Calculated properties

At the PET-OMat-S (machine-learned potential) level, a (0001) slab of rhombohedral Pt3PdBi8 (R-3, no. 148) (3.9 Å thin film) shows a surface energy of 0.34 J/m².
According to MACE-MPA-0 (machine-learned potential), a (010) slab of orthorhombic TiSiO4 (Cmmm, no. 65) (12.5 Å thin film) has a surface energy of 0.68 J/m².
At the r²SCAN+SOC level, a (110) slab of cubic Th (Fm-3m, no. 225) (10.5 Å thin film) (remark: doubtful: it includes the strain energy of another functional's geometry) shows a surface energy of 1.40 J/m².
At the DFT-LDA level, a (110) slab of tetragonal Fe2CoNi (P4/mmm, no. 123) (4.1 Å thin film) (remark: doubtful: it includes the strain energy of another functional's geometry) shows a surface energy of 2.69 J/m².
At the GGA-PBEsol level, the (0001) surface of hexagonal Na3Bi (P63/mmc) (19.3 Å film) shows a surface energy of 0.27 J/m².
At the vdW-DF level, a (11-20) slab of rhombohedral K4PtPd (R-3m, no. 166) (5.4 Å thin film) (remark: doubtful: it includes the strain energy of another functional's geometry) shows a surface energy of 0.34 J/m².
At the DFT-LDA level, a (110) slab of monoclinic MgAg2 (C2/m, no. 12) (8.9 Å thin film) (remark: doubtful: it includes the strain energy of another functional's geometry) shows a surface energy of 1.13 J/m².
According to GGA-PBEsol, a (100) slab of tetragonal ordered Ga0.5Al0.5Sb (P-4m2, no. 115) (6.5 Å thin film) has a surface energy of 0.63 J/m².
According to DFT-LDA, a (11-20) slab of hexagonal NbMoN2 (P-6m2, no. 187) (8.9 Å thin film) (remark: doubtful: it includes the strain energy of another functional's geometry) has a surface energy of 2.16 J/m².
At the PET-OMat-S+D3(BJ) (machine-learned potential) level, a (110) slab of cubic ZrPtSi (F-43m, no. 216) (10.7 Å thin film) shows a surface energy of 2.39 J/m².
At the GGA-PBEsol level, a (010) slab of orthorhombic Ta2NbCN2 (Amm2, no. 38) (4.6 Å thin film) shows a surface energy of 3.64 J/m².
At the DFT-LDA level, the (001) surface of Li (Fm-3m) (17.2 Å film) shows a surface energy of 0.63 J/m².